First-principles data

PBEsol predicts that O₈TiV₂Zr [P1, triclinic] has a net magnetic moment μ of 0.17 μ_B/atom.
r2SCAN gives Cu₃Sc₂Ti [Cmmm, orthorhombic] (keeping the Sc₂TiPd₃ lattice) a net magnetic moment μ of 0.20 μ_B/atom.